Calculated properties

Within r²SCAN, Hf$_{2}$Na$_{2}$O$_{5}$ (space group C2/m, no. 12) (+0.75% uniaxial deformation along [100]) is found to have a d$_{max}$ from O to its first coordination shell of 2.620 Å.
Within HSE, CoPt3O6 (space group Cmmm) (at 4 GPa) (remark: not the ground state) is found to have a d$_{max}$ from O to its first coordination shell of 2.157 Å and a volumetric strain of -1.663 %.
Within r²SCAN, B-Ta$_{2}$O$_{5}$ (space group C2/c, no. 15) ((001) in-plane biaxial strain of -1%) is found to have a d$_{max}$ from O to its first coordination shell of 2.170 Å and a (001) out-of-plane strain of 0.791 %.
Within r²SCAN, Bi$_{2}$GeO$_{5}$ (space group Cmc2$_{1}$, no. 36) is found to have a d$_{max}$ from O to its first coordination shell of 2.778 Å.
CrCoCu$_{2}$O$_{4}$ (space group C2/m, no. 12) ((001) in-plane biaxial strain of +2.4%) was studied in GGA-PBEsol, where its d$_{max}$ from O to its first coordination shell equals 1.978 Å and its (001) out-of-plane strain equals -1.406 %.
NS$_{2}$O (space group P$\bar{1}$, no. 2) (at 2 GPa) was studied in r²SCAN+D3(BJ), where its d$_{max}$ from O to its first coordination shell equals 1.469 Å and its volumetric strain equals -11.33 %.
Within r²SCAN, theta-Al2O3 (space group C2/m) (at 3 GPa) is found to have a d$_{max}$ from O to its first coordination shell of 1.986 Å and a volumetric strain of -1.402 %.
Within r²SCAN, TiGeO$_{4}$ (space group Cmmm, no. 65) is found to have a d$_{max}$ from O to its first coordination shell of 1.990 Å.